First-principles data

Within r2SCAN, orthorhombic InPd₄Ti₃ (space group Pmma) is found to have a states at the Fermi level of 0.66 per eV per atom.
orthorhombic Mn₂YbSr₃O₈ (space group Amm2) was studied in r2SCAN+U, where its states at the Fermi level equals 0.36 per eV per atom.
La2Rh3ZnGe4 (space group P-4m2) was studied in r2SCAN, where its states at the Fermi level equals 0.54 per eV per atom.
cubic GaZnIrRu (space group F4̄3m) was studied in r2SCAN, where its states at the Fermi level equals 0.88 per eV per atom.
hexagonal MnHfGe (space group P6̄2m) was studied in r2SCAN, where its states at the Fermi level equals 0.39 per eV per atom.
Within r2SCAN, rhombohedral NbZr₃Y₃N₈ (space group R3̄m) is found to have a states at the Fermi level of 0.17 per eV per atom.
trigonal NbTaCTe₂ (space group P3m1) was studied in r2SCAN+rVV10, where its states at the Fermi level equals 0.18 per eV per atom.
trigonal Zn₃Ni₈Zr (space group P3m1) was studied in r2SCAN, where its states at the Fermi level equals 0.87 per eV per atom.
Within r2SCAN, rhombohedral AlGa₃Zn₃ (space group R3̄) is found to have a states at the Fermi level of 0.33 per eV per atom.
cubic ordered Cr₃Ga₀.₅Al₀.₅ (space group Pm3̄) was studied in r2SCAN, where its states at the Fermi level equals 0.38 per eV per atom.
orthorhombic RhNb₂Ti₅ (space group Fmm2) was studied in r2SCAN, where its states at the Fermi level equals 1.30 per eV per atom.
trigonal GaRh₃Ti₂ (space group P3̄m1) was studied in r2SCAN, where its states at the Fermi level equals 0.87 per eV per atom.
orthorhombic GaRhGe (space group Ima2) was studied in r2SCAN, where its states at the Fermi level equals 0.41 per eV per atom.
Within r2SCAN, tetragonal InAgMg₅ (space group P4/mmm) is found to have a states at the Fermi level of 0.34 per eV per atom.
Within r2SCAN, tetragonal Sn₄InMg₅ (space group P4/mmm) is found to have a states at the Fermi level of 0.42 per eV per atom.
HfZnGaAl (space group Pmmm) was studied in r2SCAN, where its states at the Fermi level equals 0.22 per eV per atom.